{"compound": "ZnInGaO₄", "space_group": "R3m, rhombohedral", "system": "Sb_Zn defect, ordered approximant, net defect charge +3 e", "method": "HSE06 hybrid DFT", "remark": "its small supercell probably lowers the symmetry", "Sb–O interatomic distance (3 closest O neighbours) [angstrom]": 1.90, "spring constant along the Sb–O axis for each of the 3 nearest O atoms [eV/Å²]": 22.4, "d(Sb–O) for the 4th nearest O atom [angstrom]": 1.93, "k_stretch(Sb–O) for the 4th nearest O [eV/Å²]": 17.4, "d(Sb–O) for the 5th nearest O atom [angstrom]": 2.18, "k_stretch(Sb–O) for the 5th nearest O [eV/Å²]": 0.9}
{"compound": "α-Al2O3", "space_group": "R-3c", "system": "Sb on Al's site, neutral", "method": "HSE06 hybrid DFT", "Sb–O interatomic distance (3 closest O neighbours) [angstrom]": 2.10, "spring constant along the Sb–O axis for each of the 3 nearest O atoms [eV/Å²]": 7.0, "distance from Sb to each of its 4th through 6th closest O neighbors [angstrom]": 2.23, "k_stretch(Sb–O) for the 4th–6th nearest O [eV/Å²]": 2.3}